Computed values

HfZrO4 in Pc, Ta on Hf's site next to interstitial H, polar orthorhombic phase, Hf and Zr in alternate (001) planes, charge +1, spin 1/2, about C1 symmetry, nucleus: O with 1 Hf at 2.12 Å, 2 Zr at 2.15 to 2.23 Å and 1 Ta at 2.22 Å, 2.22 Å from the atom with the most spin; hybrid DFT (HSE06) (remark: this charge is never the stable one); smallest-magnitude principal value of the ¹⁷O hyperfine tensor 3.23 MHz; ¹⁷O principal hyperfine coupling constant (middle by magnitude) 4.48 MHz; ¹⁷O HFC principal value Aii (greatest in magnitude) -7.07 MHz; core-polarization contribution to the ¹⁷O isotropic hyperfine coupling constant 1.72 MHz
In-Zn-O in the amorphous phase (In:Zn at. ratio 1:3), O atom (bonded to 1 In and 3 Zn; 2.42 Å from the defect) at interstitial H (charge -1; as H on metal; nearest metals Zn at 1.6 Å, Zn at 1.7 Å, Zn at 2.0 Å, Zn at 2.6 Å and Zn at 3.4 Å); DFT (r2SCAN) (remark: such values missed their lab check; a learned potential made the glass; usually not the lowest form at this charge); NQCC C_Q for ¹⁷O 2.44 MHz; EFG tensor asymmetry 0.78
diamond (C), (V_C + V_C) complex, charge -1, spin 1/2, about Cs symmetry, nucleus: C with 4 C at 1.54 to 1.55 Å, 2.46 Å from the atom with the most spin, mean of 2 alike; DD-PBE0 on HSE06 geometries (remark: may be spin-contaminated); carbon-13 contact hyperfine coupling 25.8 MHz; dipolar part of the ¹³C hyperfine interaction, (A∥ − A_iso)/2 3.35 MHz; spin-up minus spin-down electron count in the atom's Voronoi cell 0.026 electrons
*Pt(CO) → *Pt + *CO on Pt(111); harmonic transition-state theory on optB88-vdW//rev-vdW-DF2 (remark: the same calculation in rev-vdW-DF2 missed its lab check on barriers); log10 of the forward rate constant in s⁻¹ at 200 °C 6.1; log10 of the forward rate constant in s⁻¹ at 300 °C 7.2; log10 of the forward rate constant in s⁻¹ at 400 °C 8.0; log10(k_rev/s⁻¹) at 300 °C, per site at unit coverages 10.7
HfF4 (100) surface, ligand transfer F* + SiI4 → I* + SiFI3, which hands I to a top Hf atom (originally bonded to 6 F), 1.52 nm² cell; RPBE//r2SCAN+rVV10 (remark: r2SCAN+rVV10 missed its lab check on barriers; the product has a lower form); overall energy barrier, desorption included (largest energy rise from any state to any later state) 1.97 eV
third transition state in the aqueous cleavage of the Ge-Ge bond of GeH2-Ge on an edge of a ten-atom cage cut from germanium and capped with H, as on a (100) face (a cluster model of germanium) by F⁻, 3 further explicit waters, etchant at 1 mol/L, direct path with no adduct; at this point: Ge-F breaks and H transfer; ωB97M-V/SMD//B3LYP-D4; central Ge atomic charge (IAO) 0.70 e; IAO charge on the leaving Ge -0.17 e
ligand dissociation step Ni(cyclo[CCHCHCHCH])(ad) → cyclo[CCHCHCHCH](ad) + Ni(ad) on the Al-terminated (100) facet of NiAl; r2SCAN+rVV10//rev-vdW-DF2 (remark: this method puts whole depositions too far uphill); surface reaction energy ΔE, each adsorbate in its own cell 0.28 eV
gaseous AlC5H15N2, the monomer of Al2(NMe2)4(Me)2, from the crystal with space group P21/c, 4 formula units per primitive cell, hypothetical packing copied from the Ga analogue, an ordered model of a disordered crystal; rev-vdW-DF2; smallest harmonic vibrational wavenumber ν̃_min 36 cm^-1
glassy Zr2Al2O7, reaction Zr-O + NH3 → Zr-NH2 + H-O of one molecule with one Zr-O bond, at one 2.03 Å bond picked for a low transition state and for a low product, with the attacked Zr bonded to 7 O, and the leaving O to 1 Al and 2 Zr at angles of 104° and 129° to the bond; PBE0-D3(BJ) on r2SCAN+rVV10 geometries (remark: a learned potential made the glass; the attacked bond doesn't fully break); theoretical gamma-point energy gap of the simulation cell at the TS geometry 5.47 eV; theoretical supercell band gap at Γ in the product state 5.73 eV
monoclinic ZrO2 in P21/c, Ga on Zr's site next to Ge on Zr's site, charge -1, atom: Ge with 6 O at 1.87 to 2.28 Å, part of the defect; PBEsol ΔSCF on r2SCAN geometries (remark: such values missed their lab check); Ge 2p core-level binding energy shift relative to substitutional Ge on the Zr site in charge state 0 -0.21 eV
reaction Ru(Me-amd)2(CO)2* → Ru(Me-amd)(CO)2* + Me-amd* on Ru(0001) precovered with 7.5 O per nm², 1.59 nm² cell, Me-amd: N,N'-dimethylacetamidinate; harmonic transition-state theory on RPBE//rev-vdW-DF2 (remark: the barrier may be far too high, as the path may not begin at the reactant's lowest pose; may be too fast, as any rise to the separated fragments isn't counted; the reactant is unbound in this method, so this means little); log10 of the forward rate constant in s⁻¹ at 200 °C 4.3; log10 of the forward rate constant in s⁻¹ at 300 °C 6.2; log10 of the forward rate constant in s⁻¹ at 400 °C 7.5
reaction Al(C2H5)3* → Al(C2H5)2* + C2H5* on Al-terminated γ-TiAl(110) precovered with 3.7 N(CH3)2 per nm², 1.37 nm² cell; harmonic transition-state theory on RPBE//rev-vdW-DF2 (remark: the barrier may be far too high, as the path may not begin at the reactant's lowest pose; the layer rearranges into a higher form than its reference, and a lower one may exist; getting through the layer probably has a higher barrier; may be too fast, as any rise to the separated fragments isn't counted); base-10 logarithm of the reaction probability per incident gas molecule at 300 °C, if not blocked by the layer -26.5